formula  symmetry  theory  formation energy [eV/atom]  experiment
hP16-tungsten triboride  P6_3/mmc  DFT-r2SCAN  -0.3  -
Sr8InSn7O24  P-1  r2SCANh  -2.4  -
La2SnO2S3  Pnma  r2SCAN+rVV10  -2.4  -
strontium orthoborate  R-3c  DFT-PBEsol  -2.9  -
Al2O3  C2/c  DFT-PBEsol  -3.1  Al2O3 (phase not stated): formation enthalpy -1669.8 kJ/mol (298 K)
CuNiCsAs2  P4/nmm  DFT-r2SCAN  -0.3  -
FeZn3La8Ba4O20  P-42m  r2SCAN+U  -3.1  -
Hf3NiS6  C2/m  DFT-r2SCAN  -1.6  -
Al2BeSiAs4  Pc  DFT-r2SCAN  -0.4  -
α-copper(II) niobate  -  DFT-r2SCAN  -2.4  -
Ta3Au  P4/nmm  revTPSS  -0.1  -
Nb2BiS4  C2/m  r2SCAN+rVV10  -1.1  -